DFT results

Calculations on the Te–vacancy pair (Te_Si–V_Si) in Si-I (charge +1, spin 1/2, about Cs symmetry, nucleus: Si with 4 Si at 2.34 to 2.38 Å, 5.94 Å from the atom with the most spin, mean of 2 alike) with DD-PBE0 on HSE06 geometries (remark: the isotropic part lacks core polarization) yield an isotropic part of the ²⁹Si hyperfine tensor of -13.6 MHz and an A_dip(²⁹Si) (A∥ = A_iso + 2A_dip) of -3.20 MHz.